Calculated properties

- wurtzite AlN doped with 33.3% La on the cation sites, stress-free, Al32La16N48 SQS supercell, one configuration: HSE (remark: the same calculation in r2SCAN+rVV10 missed its lab check) high-frequency dielectric constant perpendicular to the c axis 5.59, extraordinary component of the high-frequency dielectric tensor, E ∥ c 5.59
- aqueous GeH-Si at a corner of a ten-atom cage cut from silicon and capped with H, as on a (111) face, with Si elsewhere, prior to attack on the bond marked by the dash: ωB97M-V/SMD//B3LYP-D4 Ge–Si(leaving group) Wiberg bond index 0.99, intrinsic atomic orbital (IAO) charge on the Ge center -0.10 e, intrinsic atomic orbital (IAO) charge of the departing silicon 0.28 e, energy of the highest occupied molecular orbital -9.390 eV, lowest unoccupied molecular orbital (LUMO) energy (state may be diffuse) 0.417 eV
- excess oxygen atom in a-W4N, not ZPE-corrected, lowest-energy site of one cell, surrounding W atoms at 2.08, 2.09, 2.14 and 2.14 Å: r²SCAN (remark: not checked against measurements; the glass itself settled at a site, which makes this unsure; a most stable site has a host atom moved to another place, and a lower one may have been missed; a learned potential made the glass) solution energy per atom at the most stable site relative to triplet O2 gas -3.06 eV
- amorphous InGaZnO4 of low density (5.24 g/cm³), O atom (bonded to 1 In, 1 Ga and 1 Zn; to 2 In and 1 Ga without the defect; 2.34 Å from the defect) at an O vacancy (charge +2; the missing O was bonded to 2 Ga and 2 Zn; nearest metals Zn at 1.8 Å, Zn at 2.5 Å, Ga at 2.5 Å, Ga at 2.6 Å and Zn at 3.5 Å): r²SCAN (remark: not checked against measurements; a learned potential made the glass; includes a lasting rearrangement of the glass; without the cell's charged background, about 0.2 eV higher per unit of positive charge; with the core hole its sign may differ) initial-state chemical shift of the O 1s binding energy from its mean in the defect-free film 0.05 eV, initial-state O 1s core-level shift (CLS) from the same atom's binding energy in the pristine structure 0.08 eV
- gas-phase Cl⁻ elimination from AlCl2(OH2)⁻ (a complex of weakly interacting fragments) to form AlCl(OH2): ωB97M-V//ωB97X-D3(BJ) (remark: not checked against measurements) 0 K dissociation energy 1.81 eV
- α-cristobalite SiO2(101) slab with single (Q3) silanols at a coverage of 4.9 nm⁻², C atom (in C3H10NOSi; bonded to 3 H and N; one of 2 alike) of the adsorbed product of the step O-SiMe2(NMe2)* + H2O → O-SiMe(NMe2)(OH)* + CH4 (earlier: SiMe2(NMe2)2 binds at O-H and loses NMe2 as HNMe2), surface coverage 0.61 nm⁻²: r2SCAN on r2SCAN+rVV10 geometries (remark: the product may have lower forms) ground-state q_Bader(C) 0.33 e, Bader atomic charge q(C) in the core-hole final state, hole charge counted -0.75 e, Bader electron gain ΔN of the adsorbate in response to core ionization (overestimates the transferred charge) 0.07, range of initial-state C 1s core-level shifts among like atoms (max − min) 0.22 eV
- clean (100)-oriented TiN surface, MoCl5 adsorbed, slab cell with a surface area of 1.16 nm²: transition-state theory on r2SCAN+rVV10 (remark: not checked against measurements) Arrhenius activation energy for molecular desorption (250 °C) 6.46 eV, log10(ν_des / s⁻¹) for desorption of the intact molecule at 250 °C 19.1, log10 of the molecular desorption rate constant in s⁻¹ at 150 °C -57.8, log10 of the molecular desorption rate constant in s⁻¹ at 250 °C -43.1, log10 of the molecular desorption rate constant in s⁻¹ at 350 °C -33.1, log10 of the molecular desorption rate constant in s⁻¹ at 450 °C -25.9
- YNi2Si2 (I4/mmm, tetragonal), no grain boundaries, completely diffuse surface scattering, orientation average: PBEsol + a Boltzmann size-effect model (remark: not checked against measurements; its bulk resistivity comes from a calculation that missed its lab check) film resistivity ρ at t = 5 nm, T = 295 K 28.5 μΩ cm, film resistivity ρ at t = 10 nm, T = 295 K 23.0 μΩ cm, film resistivity ρ at t = 20 nm, T = 295 K 20.2 μΩ cm, film resistivity ρ at t = 50 nm, T = 295 K 18.5 μΩ cm